1. Ru at the interface of a Σ13 (510)[001] symmetric tilt bicrystal of fcc Cu, substituting for Cu, 1.02 solute atoms per nm²: LDA (remark: the functionals differ on the solute's moment) local magnetic moment on the Ru solute 0.00 μB